| compound | space group | system | theory | remark | result |
|---|---|---|---|---|---|
| tetragonal V₅Fe | P4/mmm | cell parameters taken from Ta₅Fe | MS2 | doubtful | magnetic moment 0.42 Bohr magnetons per atom |
| orthorhombic HfZr₂In₉ | Fmmm | - | DFT (r2SCAN) | - | calculated bandgap energy 0.00 eV |